First-principles data

When a substitutional Ca impurity at the Ga site paired with a substitutional Fe impurity at the Ga site (CaGa–FeGa) in wurtzite GaN (charge 0, spin 2, about Cs symmetry, nucleus: N with 1 Fe at 1.82 Å, 2 Ga at 1.96 Å and 1 Ca at 2.28 Å, 1.82 Å from the atom with the most spin) is calculated with PBEsol on HSE06 geometries, the ¹⁴N isotropic hyperfine coupling constant is 4.08 MHz, the ¹⁴N anisotropic hyperfine constant b (A∥ = a + 2b) is -1.76 MHz, the ¹⁴N quadrupole coupling constant e²qQ/h is 1.27 MHz and the spin-up minus spin-down electron count in the atom's Voronoi cell is 0.156 electrons.